Computed values

CsAg2I3 [No. 63] by r2SCAN+rVV10 -> hydrogenic donor ionization energy ED 89.91 meV, aB* of a hydrogen-like donor 11.3 Å, effective static dielectric constant seen by a point charge 7.8
KTiOF3 [R3] by hybrid DFT (HSE06) -> enthalpy of formation -3.15 eV per atom
CsTlLa2Th2Ti2O12 [No. 99] by DFT (r2SCAN) -> calculated minimum direct energy gap 1.85 eV
Ta3NbPbB4 [No. 71] by DFT (r2SCAN) -> V/N 13.4 Å3/atom
Ba24AgIn15P32 [P1], no spin by HSEsol -> calculated E_gap 0.33 eV
LaOs3IrAs12 [R-3] by DFT (r2SCAN) -> enthalpy of formation -0.53 eV per atom
SrSn2As2(0001) surface [No. 166] by r2SCAN+rVV10 -> surface energy σ 0.35 J/m2
Ga19Sn5IrO40 [No. 8] by r2SCANh -> V/N 11.5 Å3/atom
YCu31O48 [No. 146] by r2SCAN+U -> V/N 9.6 Å3/atom
Cs5Cd4As2Te2I3 [No. 123] by r2SCAN+rVV10 -> elastic shear modulus 12 GPa, E-modulus 31 GPa
Ni5Be6(123) surface [No. 71], nonmagnetic calculation by DFT (r2SCAN) -> surface energy σ 2.42 J/m2
2H-SiC [No. 186], H_i by the study of a defect (r2SCAN, against HSE06's band edges) -> defect formation enthalpy at mid-gap EF under the growth conditions most favourable to the defect 3.00 eV
Zn2AlAsSe2 [No. 21] by G0W0@r2SCAN (with r2SCAN's spin-orbit coupling added) -> calculated Eg^dir (G0W0+SOC) 2.52 eV, calculated minimum direct gap minus fundamental gap from G0W0 with spin-orbit coupling 0.00 eV
Cd5In6Al4S20 [I-4] by r2SCAN+rVV10 -> total magnetic moment per atom 0.00 Bohr magnetons per atom
Zr2GaN [P63/mmc] by DFT (r2SCAN) -> V/N 16.1 Å3/atom
CaAl2SiO6(100) surface [No. 5] by DFT (r2SCAN) -> surface energy σ 2.28 J/m2